First-principles data

When the band of the antisymmetric deformation of CH3 bonded to C (mixed with the scissor of CH2 bonded to C and Ru; C-C stretch of C bonded to three C and Ru; 6 modes per cell) at the reacting site after the step Ru(dmbd)(CO)3 → Ru(dmbd)(CO)2* + CO (dmbd = 2,3-dimethylbutadiene) on α-Al2O3(0001) (hydroxylated, bridging OH: 15.3 nm⁻²) (1.4 nm² surface cell) is calculated with DFT-PBEsol (remark: such values missed their lab check in r2SCAN+rVV10; the product may have lower forms), the harmonic freq. (intensity-weighted avg.) is 1447 1/cm.
When a loss peak (mostly the O-H stretch of weakly hydrogen-bonded OH bonded to Si; the lower in wavenumber of 2 such) in the infrared difference spectrum (after less before, reacting groups only, field normal to the surface, 20 cm-1 line width) of the step O-H* + Hf(OEt)4 → O-Hf(OEt)3* + EtOH on OH-terminated α-cristobalite SiO2(101) with 4.9 single Si-OH groups per nm² (1.6 nm² surface cell) is calculated with r²SCAN+rVV10 (remark: such values missed their lab check in r2SCAN+rVV10; the product may have lower forms), the wave number (harmonic) is 3699 1/cm.
We ran r²SCAN+rVV10 on the band of the C-C stretch of CH3 bonded to C (mixed with the rock of CH3 bonded to C; antisymmetric N-C stretch of CH2 bonded to C and N; the higher in wavenumber of 2 such; one mode per cell) at the reacting site before the step O-H* + O-SiH2(NEt2)* → (O)2SiH2* + HNEt2 (earlier: SiH2(NEt2)2 binds at O-H and loses NEt2 as HNEt2) on amorphous InGaZnO4 with 6.9 OH per nm² (1.2 nm² cell) (remark: such values missed their lab check in r2SCAN+rVV10; one small patch, and a learned potential made the glass) and found that its wave number (harmonic) is 1071 1/cm.
When the band of the Si-H stretch of SiH bonded to Hf and two O (one mode per cell) at the reacting site after the step O-H* + SiH3(NSi2H6) → O-SiH3* + disilazane on hydroxylated m-HfO2(-111) (2.3 terminal OH and 2.3 μ-OH per nm²) (1.3 nm² surface cell) is calculated with rev-vdW-DF2 (remark: such values missed their lab check in r2SCAN+rVV10; the product may have lower forms), the wave number (harmonic) is 2120 1/cm.
We ran DFT-PBEsol on the band of the rock of CH3 bonded to N (the highest in wavenumber of 3 such; 2 modes per cell) at the reacting site after the step N-H* + HfCp(NMe2)3 → N-Hf(C5H5)(NMe2)2* + HNMe2 on β-Si3N4(0001) with 6.0 NH2/nm² and 6.0 NH/nm² (1.5 nm² surface cell) (remark: such values missed their lab check in r2SCAN+rVV10; the product may have lower forms) and found that its harmonic freq. (intensity-weighted avg.) is 1219 1/cm.
We ran PBEsol at r²SCAN's lattice on B on Ga's site next to Li on Ga's site in wurtzite GaN in P63mc (charge -2, C1 symmetry, local vibrational mode: the highest of 8 found about its light atoms, mainly a stretch of N-B) (remark: further local modes may be missing) and found that its wave number within the harmonic approximation is 850 1/cm.
When B on Ga's site next to Zn on Ga's site in zinc-blende GaAs in F-43m (charge -1, Cs symmetry, local vibrational mode: the highest of 3) is calculated with DFT (r2SCAN), the wave number within the harmonic approximation is 510 1/cm, the harmonic wavenumber for a supercell of 64 lattice sites with single-k-point sampling is 523 1/cm and the harmonic vibrational frequency with the defect's ¹¹B replaced by ¹⁰B is 533 1/cm.
We ran r²SCAN+rVV10 on the band of the rock of CH3 bonded to N (mixed with the antisymmetric N-C stretch of CH3 bonded to N; the lower in wavenumber of 2 such; 12 modes per cell) at the reacting site after the step Ti(NMe2)4 → Ti(NMe2)3* + NMe2* on (2×2)-O/Ru(0001), 0.25 ML in hcp hollow sites (1.0 nm² surface cell) (remark: such values missed their lab check in r2SCAN+rVV10; the product may have lower forms) and found that its harmonic freq. (intensity-weighted avg.) is 1094 1/cm and its harmonic vibrational frequency upon H-to-D isotopic substitution is 866 1/cm.
We ran r²SCAN+rVV10 on the band of the antisymmetric deformation of SiH3 bonded to Si (4 modes per cell) at the reacting site after the step Si2H6(g) → SiH3* + SiH3* (at the two atoms of one dimer (bare Si and bare Si)) on Si0.75Ge0.25(001) slab with 2×1 reconstruction and H passivation of the remaining surface sites (2.4 nm² surface cell) (remark: the product may have lower forms) and found that its harmonic freq. (intensity-weighted avg.) is 936 1/cm and its harmonic vibrational frequency upon H-to-D isotopic substitution is 670 1/cm.
When the band of the Ge-Si stretch of Si bonded to three Cl and Ge (mixed with the symmetric Si-Cl stretch of Cl bonded to Si; skeletal bend at Si bonded to three Cl and Ge; one mode per cell) at the reacting site after the step SiCl2(g) + Cl* → SiCl3* (at a surface Ge atom next to Ge) on Cl/Si(001)-(2×1) (2.4 nm² surface cell) is calculated with r²SCAN+rVV10 (remark: the product may have lower forms), the wave number (harmonic) is 326 1/cm.
We ran HSE06 at r²SCAN's lattice on interstitial oxygen in rock-salt MgO (charge +1, C2h symmetry, local vibrational mode: the only one, mainly a stretch of O-O) (remark: its lab check passed, but had no case like this) and found that its wave number within the harmonic approximation is 1290 1/cm.
We ran DFT-PBEsol on the band of the bend of SiH bonded to two C and Si (the lower in wavenumber of 2 such; one mode per cell) beside the reacting site before the step C2H2(g) → C2H2* (at the two atoms of one dimer (bare Si and bare Si)) on otherwise H-covered 3C-SiC(001)-2×1 (1.5 nm² cell) (remark: less sure, as it couples to atoms that were held) and found that its wave number (harmonic) is 593 1/cm.